Compound & Symmetry & Method & Result \\
\hline
VW & Cmmm, no. 65 & SCAN & DOS within ~0.2 eV of E$_F$ 0.889 states/eV per atom; average Fermi velocity 5.079 10⁵ m/s \\
CsKNa$_2$Te$_2$ & P4mm, no. 99 & DFT-PBEsol & conduction-band effective mass 0.23 m_0 \\